Calculated properties

We ran PBEsol ΔSCF on r2SCAN+rVV10 geometries on a surface Zr atom (bonded to 6 O, and to Cl of the adsorbate; 0.8 Å below the adsorbate-free surface's top heavy atom; one of 3 alike) beside the adsorbed product of the step SiCl3* → SiCl2* + Cl* (earlier: Si2Cl6 dissociates at its bond to SiCl3; SiCl3 = trichlorosilyl) on bare monoclinic ZrO2(-111) (coverage 0.75 per nm²) (remark: its lab check passed, but had no case like this; the product may have lower forms; less sure for a transition metal in a compound) and found that its core-level Zr 3d5/2 binding-energy shift (relative to the substrate's own line) is -0.12 eV.